{"compound": "trigonal Ni1 Pd2 Sb6", "space_group": "P-31m", "system": "(11-20) surface plane, 13.2 Å thin film", "method": "hybrid DFT (HSE06)", "remark": "doubtful: it includes the strain energy of another functional's geometry", "surface formation energy [J/m^2]": 0.70}
{"compound": "tetragonal Ag1 Ga2 In1", "space_group": "P4/mmm", "system": "neutral Ag on the In site (AgIn), relative to the pure elements, supercell of 32 atoms", "method": "r2SCAN+D3(BJ)", "E_form [eV]": 0.12}
{"compound": "trigonal C4 Mo1 Si2 Ta1", "space_group": "P3m1", "system": "(11-20) surface plane, 7.8 Å thin film", "method": "TM", "near-Fermi-level density of states (DOS, window half-width ≈ 0.2 eV) [states/eV per atom]": 0.311}
{"compound": "rhombohedral Al3 Ga1 Mn3 O12 Y1", "space_group": "R-3", "method": "DFT (r2SCAN)", "remark": "not the ground state", "reciprocal of the direction-averaged inverse hole effective mass [m_e]": 3.329, "G_VRH [GPa]": 136.8, "Hill Young's modulus EH [GPa]": 342.4, "maximum site-projected spin moment [μ_B]": 3.471, "enthalpy of mixing ΔH_mix from the Im-3 end members YMn3Al4O12 and YMn3Ga4O12 [meV atom⁻¹]": 2.911, "VRH Poisson's ratio": 0.251}
{"compound": "C15 TaV2", "space_group": "Fd-3m", "method": "DFT (PBEsol)", "near-Fermi-level density of states (DOS, window half-width ≈ 0.4 eV) [states/eV per atom]": 1.304}
{"compound": "Mn2VPO7", "space_group": "Cm", "system": "Al substituting for Mn, 1 in 8", "method": "DFT (r2SCAN)", "total spin magnetic moment of the cell [μ_B]": 36, "maximum site-projected spin moment [μ_B]": 4.285}
{"compound": "orthorhombic hafnium monoboride", "space_group": "Cmcm", "system": "(001) surface plane, 6.4 Å thin film", "method": "HISS", "remark": "doubtful: it includes the strain energy of another functional's geometry", "surface formation energy [J/m^2]": 2.98}
{"compound": "rhombohedral Ca1 S2 Sc1", "space_group": "R-3m", "system": "neutral Ca vacancy (VCa), 28-atom host supercell", "method": "r2SCAN+D3(BJ)-ATM", "near-Fermi-level density of states (DOS, window half-width ≈ 0.4 eV) [states/eV per atom]": 0.381}
{"compound": "tetragonal Ge1 Y1", "space_group": "I41/amd", "method": "DFT (PBEsol)", "near-Fermi-level density of states (DOS, window half-width ≈ 0.2 eV) [states/eV per atom]": 0.682}
{"compound": "monoclinic La1 Pt2 Zn2", "space_group": "P2/m", "method": "DFT (r2SCAN)", "unit-cell edge length a [Å]": 4.147, "unit-cell parameter b [Å]": 4.166, "unit-cell parameter c [Å]": 5.668}
{"compound": "orthorhombic Cu1 V9", "space_group": "Cmmm", "system": "(010) surface plane, 7.9 Å thin film", "method": "DFT (r2SCAN)", "near-Fermi-level density of states (DOS, window half-width ≈ 0.2 eV) [states/eV per atom]": 1.213}
{"compound": "orthorhombic Pt1 Ru2 Si6 Zr6", "space_group": "Immm", "method": "PET-OMAD-S (machine-learned potential)", "incompressibility [GPa]": 156}
{"compound": "La2Cu2O5", "space_group": "Pbam", "system": "Fe substituting for Cu, 1 in 8", "method": "hybrid DFT (HSE06)", "remark": "doubtful: it includes the strain energy of another functional's geometry", "energy of substitution [eV]": -5.66}
{"compound": "monoclinic C6 Hf5 Ta1", "space_group": "C2/m", "method": "PET-OMAD-S (machine-learned potential)", "ΔEf [eV per atom]": -1.00}
{"compound": "InB4N4P", "space_group": "R3m", "system": "neutral N-on-P antisite, 40-atom cell", "method": "DFT (r2SCAN)", "mean outward relaxation of the nearest neighbours around the defect [Å]": -0.202, "largest host-atom relaxation distance [Å]": 0.216}
{"compound": "Sr6TiO8", "space_group": "Fm-3m", "system": "Sc substituting for Sr, 1 in 12", "method": "DFT (PBEsol)", "unit-cell edge length a [Å]": 9.900, "mean dopant-site bond length (CN = 6) [Å]": 2.347, "atomic volume change ΔΩ/Ω0 [%]": -1.639}
{"compound": "tetragonal Br1 Ca2 Fe1 O3", "space_group": "P4/nmm", "system": "2D sheet, 2-layer-thick film", "method": "HSE06+D3(BJ)", "remark": "not the ground state", "VBM depth below vacuum [eV]": 5.59}
{"compound": "trigonal Cu2 Pt1", "space_group": "P-3m1", "system": "(10-10) surface plane, 6.9 Å thin film", "method": "hybrid DFT (HSE06)", "theoretical bandgap [eV]": 0.00}
{"compound": "tetragonal In2 Ta3 Ti3", "space_group": "I4mm", "method": "hybrid DFT (HSE06)", "theoretical bandgap [eV]": 0.00}
{"compound": "tetragonal In1 Pt2 Y2", "space_group": "P4/mbm", "system": "(100) surface plane, 7.7 Å thin film", "method": "hybrid DFT (HSE06)", "remark": "doubtful", "near-Fermi-level density of states (DOS, window half-width ≈ 0.2 eV) [states/eV per atom]": 0.541}
{"compound": "marcasite-type NiSe2", "space_group": "Pnnm", "system": "(100) surface, 9.7 Å film", "method": "r2SCAN+rVV10", "near-Fermi-level density of states (DOS, window half-width ≈ 0.2 eV) [states/eV per atom]": 0.726}
{"compound": "monoclinic cadmium metagermanate", "space_group": "C2/c", "method": "DFT (LDA)", "theoretical direct band gap [eV]": 1.593}
{"compound": "monoclinic As1 Na6 P1 S8", "space_group": "Pm", "method": "TPSS", "remark": "doubtful: it includes the strain energy of another functional's geometry", "ΔEf [eV per atom]": -0.82}
{"compound": "tetragonal Cu1 Nb1 Pt1 Rh1", "space_group": "I-4m2", "system": "(100) surface plane, 5.9 Å thin film", "method": "vdW-DF3-opt1", "remark": "doubtful: it includes the strain energy of another functional's geometry", "surface formation energy [J/m^2]": 2.81}
{"compound": "In8Te3Se4S", "space_group": "Pm", "method": "r2SCAN+D3(BJ)", "unit-cell edge length a [Å]": 7.106, "unit-cell parameter b [Å]": 4.124, "unit-cell parameter c [Å]": 17.32}
{"compound": "monoclinic Ge1 Sb1 Te3", "space_group": "P21/m", "system": "2D sheet, thickness 1 layer", "method": "SOGGA", "remark": "doubtful: it includes the strain energy of another functional's geometry", "ΔEf [eV per atom]": -0.03}
{"compound": "monoclinic Ga1 Pd2 Sr2", "space_group": "C2/c", "method": "MACE-MPA-0 (machine-learned potential)", "G_VRH [GPa]": 21.61, "Hill Young's modulus EH [GPa]": 55.56, "VRH Poisson's ratio": 0.286, "polycrystalline longitudinal sound velocity [km/s]": 3.426, "S-wave velocity of the polycrystalline material [km/s]": 1.877, "Debye temperature (elastic) [K]": 213.7}
{"compound": "cubic As1 Mn1 Ru2", "space_group": "Fm-3m", "system": "(110) surface plane, 6.3 Å thin film", "method": "DFT (LDA)", "vacuum work function [eV]": 4.79}
{"compound": "zinc-blende HgSe", "space_group": "F-43m", "system": "Ge substituting for Hg, 1 in 16", "method": "DFT (r2SCAN)", "unit-cell edge length a [Å]": 6.191, "mean dopant-site bond length (CN = 4) [Å]": 2.673, "atomic volume change ΔΩ/Ω0 [%]": 0.364}
{"compound": "rhombohedral Al5 As1 Ga1 P5", "space_group": "R3", "method": "DFT (r2SCAN)", "optical absorption threshold at 10 per micron [eV]": 3.484, "spectral reflectance at 589 nm [%]": 26.38, "589 nm refractive index": 3.112, "extinction coefficient at 589 nm": 0.000, "193 nm refractive index": 1.673, "extinction coefficient at 193 nm": 2.980}
{"compound": "Mo6Ag", "space_group": "Fmmm", "system": "(010) surface, 8.8 Å film", "method": "DFT (r2SCAN)", "theoretical bandgap [eV]": 0.00}
{"compound": "monoclinic Ga1 In3 S3 Se1", "space_group": "Pm", "system": "substitutional Pb impurity at the In site (PbIn) (next to 1 In and 3 S), 1 out of 12", "method": "hybrid DFT (HSE06)", "theoretical maximum gap around the Fermi energy [eV]": 1.002, "theoretical energy gap between occupied and unoccupied states [eV]": 0.560, "total spin magnetic moment of the cell [μ_B]": 1, "maximum site-projected spin moment [μ_B]": 0.185}